Computed values

## bct Fe3B
DFT (r2SCAN) results
largest atom-resolved magnetic moment: 2.65 μB
net magnetization: 2.15 T
magnitude of the spin polarisation P at the Fermi energy: 33 %
lowest energy among non-FM spin configurations, referenced to FM: 127 meV per magnetic atom
lab value: saturation magnetisation = 1.62 T (tetragonal, 298 K)

## HgBe2Te3 [I-4m2]
DFT (r2SCAN) results
formation energy from the elements: -0.33 eV/atom

## KSrSiTe3 [Cmcm, #63]
hybrid DFT (HSE06) results
calculated energy gap: 2.75 eV

## V2W4O17 [P1]
DFT (r2SCAN) results
compression modulus: 55 GPa

## RbKPbSnBr2Cl4 [P-1], S on Cl's site
the study of a defect (r²SCAN+rVV10, against HSE06's band edges, with one trapped carrier's self-interaction removed) results
formation energy of the defect with the Fermi level at mid-gap, under growth conditions that favour it: 0.07 eV

## Fe3Cd2B [P4_132, #213]
DFT (r2SCAN) results
magnetic moment per atom: 1.21 μ_B/atom

## AgIn8GaAl6O24 [Amm2]
r²SCANh results
volume per atom: 11.1 Å³/atom

## double perovskite Sr2ScTaO6 [P2_1/c, #14]
DFT (r2SCAN) results
magnetic moment per atom: 0.00 μ_B/atom

## RuZn3 [P6_3/mmc, #194]
DFT (r2SCAN) results
compression modulus: 153 GPa

## BaRhPdInPb [P4/nmm], (112) surface
RPBE results
remark: on (112), C next to Ba and Rh, O to Ba, In and Rh
RPBE activation energy for CO2* dissociation: 0.65 eV
DFT-RPBE energy of side-by-side CO2 dissociation products: -0.97 eV

## Na2LiAl13Te20 [P1, #1]
DFT (r2SCAN) results
magnetic moment per atom: 0.00 μ_B/atom

## LaYO3 [Ibca]
hybrid DFT (HSE06) results
calculated energy gap: 5.24 eV

## LaCu16Be7AlGe7Se32 [P-42m]
hybrid DFT (HSE06) results
calculated energy gap: 0.92 eV

## YMg2Au [Cmcm]
DFT (r2SCAN) results
compression modulus: 65 GPa

## (105)-oriented Mn4RuSiB2 surface [I4/mcm, #140]
DFT (r2SCAN) results
surface energy per unit area: 2.24 J m-2

## Ta5Nb4Mo3B4C8 [Amm2]
DFT (r2SCAN) results
formation energy from the elements: -0.67 eV/atom